Simulation summary

| formula | case | functional | shortest P–Se bond length, q = +3 [angstrom] | shortest P–Zn bond length, q = +1 [angstrom] | shortest P–Se bond length, q = 0 [angstrom] | shortest P–Zn bond length, q = -1 [angstrom] |
|---|---|---|---|---|---|---|
| cubic ZnSe | interstitial P (P(i)) | HSE06 | 2.30 | 2.24 | 2.20 | 2.25 |